DFT results

Task: estimate the r2SCAN result for the rhombohedral CoCuAl5 (11-20) surface (R3m) (5.6 Å slab).
Answer: surface formation energy 1.28 J/m^2